| crystal | symmetry | system | theory | result |
|---|---|---|---|---|
| (110)-oriented AlCu surface | P4/mmm, no. 123 | 7.9 Å thick | GGA-PBE | near-Fermi-level density of states (DOS, window half-width ≈ 0.2 eV) 0.332 states/eV per atom |
| (112̄0)-oriented ScGaAlN₃ surface | P3m1, no. 156 | 9.2 Å thick | HSEsol | calculated smallest direct gap 2.102 eV |